Simulation summary

## MgN2Nb in I41/amd
DFT-r2SCAN results
remark: metallic, and in good metals electrons carry most of the heat
bulk over shear modulus: 1.37
longitudinal sound speed: 9.14 km/s
transverse sound speed: 5.56 km/s
mean sound speed: 6.14 km/s
Debye temperature: 842 K
minimum lattice thermal conductivity: 2.4 W/(m K)

## Cu2LaSn in Pmmn
DFT-r2SCAN results
width of hyperbolic range: 0.00 eV
mean interband ε2 from 800 to 2500 nm: 31